DFT results

Formula; Case; Theory; Remark; Thermodynamic charge transition level ε(+1/0) relative to the valence band maximum of monolayer MoS2 [eV]; (+1/0) transition level below the conduction band minimum of monolayer MoS2 [eV]; +1/0 CTL referenced to the VBM of amorphous HfO2 [eV]; CTL (+1/0) depth below the a-HfO2 CBM [eV]; Thermodynamic charge transition level ε(0/-1) relative to the valence band maximum of monolayer MoS2 [eV]; (0/-1) transition level below the conduction band minimum of monolayer MoS2 [eV]
Hf replacing Mo near the interface of amorphous HfO2 on a single MoS2 layer; 3.0 Å from interface 2 on the monolayer MoS2 side, 6-fold S-coordinated site; HSE06+D3(BJ); "one site in one model; a broken-symmetry spin state"; 0.15; 1.97; 1.06; 4.49; 0.68; 1.44